Calculated properties

first transition structure for solution-phase (water) oxidation of the Ga–P linkage of Ga(OH)2(H2O)–PH2, a cluster model of GaP, by H2O2, 1 further explicit water, etchant at 1 mol/L, multistep oxidation; at this point: Ga-O forms; ωB97M-V/SMD//B3LYP-D4; Ga(central)–P(leaving) Wiberg index: 0.93; IAO charge on the central Ga atom: 1.09 e; IAO partial charge of the leaving phosphorus atom: -0.23 e; Wiberg index for the partially formed Ga-O bond: 0.07